Computed values

zinc blende aluminum nitride(110) surface, 6.2 Å thick layer | PBE+D3 | E$_{vac}$ − E$_{CBM}$ 3.27 eV [observed: AlN (wurtzite, P63mc): electron affinity 1.9 eV (298 K)]
B1 lithium chloride | DFT-PBEsol | low-frequency dielectric constant 11.5 [observed: static permittivity 11.56 (NaCl structure, 200 K)]
InGa$_2$AlO$_6$ [R3, rhombohedral], neutral antisite Al on the Ga sublattice (Al$_\text{Ga}$) (site 2 of 2), simulation box of 40 atoms | DFT-PBEsol | mean radial displacement of the defect's first coordination shell (positive outward) -0.053 Å | maximum displacement of a host atom from its unrelaxed position 0.063 Å
TaN (tantalum nitride) [P6$_3$/mmc, hexagonal], (10$\bar{1}$0) surface, 10.1 Å thick layer | DFT-PBE | vacuum work function 4.38 eV [observed: TaN (phase not stated): work function 4.3 eV (film, approximate, gate metal)]
AlAs (aluminum arsenide), (110) surface, 8.0 Å thick layer | PET-MAD-S 1.6 (machine-learned potential) | surface energy per unit area 0.83 J/m2
HfMoN2 [P-6m2], (11-20) surface, 5.4 Å film | DFT-PBEsol | vacuum work function 3.55 eV
Cd$_3$Se$_2$Te(110) surface [Cmc2$_1$, orthorhombic], 4.3 Å thick layer | HSE06@PBE | calculated smallest direct gap 2.921 eV
NaCl-type yttrium arsenide(001) surface, 5.8 Å thick layer | DFT-PBE | vacuum work function 3.86 eV
TiCr$_2$Si$_6$(001) surface [C222, orthorhombic], 6.3 Å thick layer | DFT-PBE (remark: doubtful) | electronic density of states near the Fermi level (within about 0.2 eV) 0.758 states/eV per atom
TeSe$_5$ [P1, triclinic], Br substituting for Se (Br$_\text{Se}$) (site 5 of 5), 10% Br doping | WC | calculated HOMO-LUMO gap 0.000 eV
Ti12Si12C23As [P3m1] | DFT (LDA) (remark: doubtful) | maximum site-projected spin moment 0.000 μB
SrPtAs [P6$_3$/mmc, hexagonal] | DFT (LDA) | V/N 22.5 Å³/atom